Simulation summary

PtNi5 in P2/m, +0.75% uniaxial strain along [010]; optB88-vdW; magnetic moment per atom: 0.59 Bohr magnetons per atom